* monoclinic GaAlInScO₆ in No. 8: SCAN m_e* 0.35 m0
* rhombohedral ordered ZnSe₀.₄Te₀.₆ in No. 160: WC m_e* 0.08 m0